Calculated properties

CaAg2C2O6 [R-3], Na at the Ag position (Na_Ag), site fraction 1/8; r²SCAN; unit cell dimension a: 5.183 Å; lattice parameter c: 17.70 Å; ⟨d⟩ from the doped site to its 3 NNs: 2.371 Å; ΔV_atom/V_atom: -0.527 %